Calculated properties

Q: What does r2SCAN meta-GGA give for AlNb<sub>2</sub> [I4/mmm] (in the unit cell of Nb<sub>2</sub>In)?
A: The avg. NN distance r<sub>NN</sub> is 2.896 angstrom and the average nearest-neighbor distance at the 10-coordinate Al site is 3.000 angstrom.

Task: estimate the GGA-PBEsol result for Cu<sub>4</sub>CoTi [F-43m] (in the unit cell of ZrCoCu<sub>4</sub>) (remark: doubtful).
Answer: avg. NN distance r<sub>NN</sub> 2.513 angstrom and average nearest-neighbor distance at the 16-coordinate Ti site 2.823 angstrom

Task: estimate the r2SCAN meta-GGA result for Rh<sub>3</sub>Pu [Pm-3m] (+3.6% biaxial (111) strain at constant perpendicular cell length).
Answer: avg. NN distance r<sub>NN</sub> 2.841 angstrom, minimum distance from Pu to its nearest neighbors 2.841 angstrom and maximum first-shell bond length around plutonium 2.908 angstrom

Task: estimate the GGA-PBEsol result for Cu<sub>3</sub>PdPt [Imm2] (in the unit cell of PtPdNi<sub>3</sub>).
Answer: avg. NN distance r<sub>NN</sub> 2.491 angstrom and average nearest-neighbor distance at the 12-coordinate Cu site 2.568 angstrom

Task: estimate the HSE06+D3 result for C8O4Te2 [Pnnm] (+3% biaxial strain in the (001) plane, other dimensions held).
Answer: avg. NN distance r<sub>NN</sub> 1.378 angstrom, minimum distance from C to its nearest neighbors 1.204 angstrom and maximum first-shell bond length around carbon 1.491 angstrom

Task: estimate the r2SCAN meta-GGA result for BePb<sub>5</sub>S<sub>3</sub>Se<sub>3</sub> [P3m1] (in the unit cell of Hg<sub>5</sub>BeS<sub>3</sub>Se<sub>3</sub>).
Answer: avg. NN distance r<sub>NN</sub> 2.484 angstrom and average nearest-neighbor distance at the 4-coordinate Pb site 2.635 angstrom

Q: What does r2SCAN meta-GGA give for In3Ga2As2Sb3 [Cm] (on the lattice of In3Al2As2Sb3)?
A: The avg. NN distance r<sub>NN</sub> is 2.608 angstrom and the average nearest-neighbor distance at the 4-coordinate Ga site is 2.617 angstrom.

Task: estimate the r2SCAN meta-GGA result for Ni<sub>4</sub>Hf<sub>3</sub> [I4/mmm] (in the unit cell of Ti<sub>3</sub>Ni<sub>4</sub>).
Answer: avg. NN distance r<sub>NN</sub> 2.518 angstrom and mean first-shell distance at the Hf site 2.755 angstrom

Task: estimate the r2SCAN meta-GGA result for Cr<sub>3</sub>C<sub>2</sub> [P4/mbm] (+1.5% biaxial (110) strain at constant perpendicular cell length).
Answer: avg. NN distance r<sub>NN</sub> 1.951 angstrom, minimum distance from Cr to its nearest neighbors 2.125 angstrom and maximum first-shell bond length around chromium 2.233 angstrom

Q: What does r2SCAN meta-GGA give for WYAs<sub>3</sub> [P2<sub>1</sub>/m] (-1.5% biaxial (001) strain at constant perpendicular cell length)?
A: The avg. NN distance r<sub>NN</sub> is 2.484 angstrom, the minimum distance from W to its nearest neighbors is 2.354 angstrom and the maximum first-shell bond length around tungsten is 2.613 angstrom.

Q: What does r2SCAN meta-GGA give for V5S4 [I4/m] (+2.4% biaxial strain in the (100) plane, other dimensions held)?
A: The avg. NN distance r<sub>NN</sub> is 2.376 angstrom, the minimum distance from V to its nearest neighbors is 2.349 angstrom and the maximum first-shell bond length around vanadium is 2.652 angstrom.

Q: What does r2SCAN meta-GGA give for Sn<sub>3</sub>As<sub>2</sub>Se<sub>6</sub> [P-31m] (in the unit cell of Sn<sub>3</sub>Sb<sub>2</sub>Se<sub>6</sub>)?
A: The avg. NN distance r<sub>NN</sub> is 2.855 angstrom and the average nearest-neighbor distance at the 6-coordinate As site is 2.784 angstrom.

Task: estimate the GGA-PBEsol result for InNi<sub>3</sub> [P6<sub>3</sub>/mmc] (+4.5% biaxial (0001) strain at constant perpendicular cell length).
Answer: avg. NN distance r<sub>NN</sub> 2.563 angstrom, minimum distance from Ni to its nearest neighbors 2.516 angstrom and maximum first-shell bond length around nickel 2.987 angstrom

Task: estimate the rev-vdW-DF2 result for RhMnCl<sub>6</sub> [C2] (120° spiral spin structure).
Answer: avg. NN distance r<sub>NN</sub> 2.322 angstrom

Q: What does GGA-PBEsol give for TaTl<sub>2</sub>KSe<sub>4</sub> [I-42m] (in the unit cell of RbTl<sub>2</sub>TaSe<sub>4</sub>)?
A: The avg. NN distance r<sub>NN</sub> is 2.717 angstrom and the average nearest-neighbor distance at the 14-coordinate K site is 3.751 angstrom.

Q: What does r2SCAN meta-GGA give for monoclinic AgCNS (+2.25% [100]/[010] shear strain)?
A: The avg. NN distance r<sub>NN</sub> is 1.525 angstrom, the minimum distance from Ag to its nearest neighbors is 2.116 angstrom and the maximum first-shell bond length around silver is 2.129 angstrom.

Q: What does HSE06 hybrid DFT give for Lu<sub>2</sub>Si<sub>2</sub>O<sub>7</sub> [C2/m] (+3.38% [001]/[010] shear strain)?
A: The avg. NN distance r<sub>NN</sub> is 1.729 angstrom, the minimum distance from Si to its nearest neighbors is 1.623 angstrom and the maximum first-shell bond length around silicon is 1.634 angstrom.

Task: estimate the HSE06+D3 result for ε-InSe (+3.6% strain along [11-20], no Poisson relaxation).
Answer: avg. NN distance r<sub>NN</sub> 2.647 angstrom, minimum distance from In to its nearest neighbors 2.647 angstrom and maximum first-shell bond length around indium 2.798 angstrom

Task: estimate the r2SCAN meta-GGA result for CoFe [Pnma] (on the lattice of CoRh).
Answer: avg. NN distance r<sub>NN</sub> 2.466 angstrom and average nearest-neighbor distance at the 12-coordinate Fe site 2.629 angstrom

Task: estimate the r2SCAN meta-GGA result for MoK<sub>3</sub>Se<sub>4</sub> [I-43m] (in the unit cell of K<sub>3</sub>MoS<sub>4</sub>).
Answer: avg. NN distance r<sub>NN</sub> 2.661 angstrom and mean first-shell distance at the Se site 2.370 angstrom

Task: estimate the r2SCAN+D3(BJ) result for In<sub>2</sub>Sb<sub>2</sub>S<sub>3</sub>Te<sub>3</sub> [P2/m] (+1.2% [100]/[010] shear strain).
Answer: avg. NN distance r<sub>NN</sub> 2.709 angstrom, minimum distance from S to its nearest neighbors 2.528 angstrom and maximum first-shell bond length around sulfur 3.111 angstrom

Q: What does GGA-PBEsol give for CoIr<sub>3</sub> [Imm2] (120° spiral spin structure)?
A: The avg. NN distance r<sub>NN</sub> is 2.634 angstrom.

Q: What does r2SCAN meta-GGA give for Mg<sub>2</sub>BaSi<sub>2</sub>O<sub>7</sub> [C2/c] (+2% strain along [100], no Poisson relaxation)?
A: The avg. NN distance r<sub>NN</sub> is 1.774 angstrom, the minimum distance from Mg to its nearest neighbors is 1.958 angstrom and the maximum first-shell bond length around magnesium is 2.231 angstrom.

Q: What does r2SCAN meta-GGA give for Pb<sub>4</sub>Ir<sub>3</sub> [R-3m] (in the unit cell of Ir<sub>3</sub>Sn<sub>4</sub>)?
A: The avg. NN distance r<sub>NN</sub> is 2.684 angstrom and the mean first-shell distance at the Pb site is 2.818 angstrom.